HSE03 gives the (10-10) surface plane of RbAgF2 [No. 166] (4.7 Å thick film) an E_vac − E_VBM of 5.40 eV.
PBEsol predicts that the (110) surface plane of aluminum nitride [No. 136] (5.6 Å thick film) has an E_vac − E_VBM of 6.07 eV. As measured, AlN (P63mc) has an ionisation energy of 9.5 eV (air-exposed epitaxial film, unchanged after sputter and anneal, synchrotron ARUPS).